DFT results

| Formula | Space group | Functional | Lowest optical phonon at the zone centre (negative if imaginary) [cm⁻¹] |
|---|---|---|---|
| Hf₅Cr | Cmmm, no. 65 | PET-OMat-S (machine-learned potential) | -55.55 |